Calculated properties

Crystal, Symmetry, Case, Method, Remark, Result
amorphous oxide of In and Zn in the atomic ratio 1:3, -, "Zn atom (bonded to 4 O; 3.07 Å from the defect) at an O vacancy (charge 0; the missing O was bonded to 1 In and 3 Zn; nearest metals Zn at 1.6 Å, Zn at 1.8 Å, Zn at 1.8 Å, In at 2.6 Å and Zn at 3.1 Å)", DFT (r2SCAN), "such values missed their lab check; a learned potential made the glass; the sign means little, as η is near 1", ⁶⁷Zn NMR quadrupolar coupling parameter C_Q 24.1 MHz; asymmetry parameter of the nuclear quadrupole interaction 0.90
bcc tantalum, -, "In–vacancy pair moving on the Ta sublattice, path: the lowest for long-range travel", RPBE, -, Em 0.91 eV
monoclinic hafnium oxide, -, "Ir(Hf) defect, charge -2, spin 1/2, about C1 symmetry, nucleus: O with 3 Hf at 2.04 to 2.13 Å, 3.03 Å from the atom with the most spin", DD-PBE0 on HSE06 geometries, "this charge is never the stable one; the sign means little, as η is near 1", electric quadrupole interaction constant eQV_zz/h of O-17 0.71 MHz
HfSiO4, I41/amd, "B on Si's site next to Y on Hf's site, charge 0, Cs symmetry, local vibrational mode: the highest of 3", DFT (r2SCAN), -, KE(defect B)/KE(mode) 0.62; mode kinetic energy fraction on O at 1.38 Å from the defect B atom (higher value of 2 such neighbors) 0.16; kinetic energy distribution (KED) fraction for the more weakly contributing of 2 O atoms located 1.38 Å from the defect B 0.15; angle between the c axis and the displacement of the defect B atom 90 deg
C on Si's site near the interface of nitrided SiO2 on the polar faces of 4H-SiC, -, "6.4 Å into the 4H-SiC from interface 2, the C face, (000-1), of 4H-SiC against nitrided SiO2, at a site bonded to 4 C", DFT (r2SCAN), one site in one model; shallow levels aren't counted, most stable charge state from the VBM to the CBM of 4H-SiC 0.00 e
pristine Cu(100), -, "ordered monolayer of the alcohol C12H26O (R-OH → RO* + ½ H2, R = dodecyl), 3.94 molecules/nm², 1 per cell", r²SCAN+rVV10 on rev-vdW-DF2 geometries, this kind of calculation missed its lab check; such changes were mostly too negative, work function difference (coated minus uncoated) -0.67 eV
the aqueous equilibrium [TeO(C2H4NO2)(OH)4]⁻ + C2H5NO2 ⇌ [TeO2(C2H4NO2)2(OH)]⁻ + 2 H2O, -, "ligand, in any protonation state: glycinate", LC-ωPBE-D3(BJ)/SMD//B3LYP-D4 with no outer waters, "not checked against measurements, and ωB97M-V/SMD's mean absolute error on binding constants is 9.3 log units", log_10 K (25 °C) -7.1
nitrided SiO2 film on the Si(001) substrate, -, "Si atom (bonded to 1 O at 1.69 Å, 1 N at 1.75 Å and 2 Si at 2.33 to 2.36 Å; bonded to the added O; 1.2 Å into the Si from the interface) at a regular Si-Si bond with added H and OH (charge 0; 1.0 Å into the Si from the interface) in a stack", PBEsol ΔSCF on HSE06 geometries, atoms' shifts narrowly missed their lab check; one small model of the interface; the frozen core made Si's shifts 12% too large in test molecules, Si 2p chemical shift relative to the same atom in the absence of the defect 0.63 eV; initial-state Si 2p binding energy shift relative to the same atom in the defect-free structure 0.30 eV; final-state contribution to the Si 2p core-level shift relative to the same atom without the defect 0.33 eV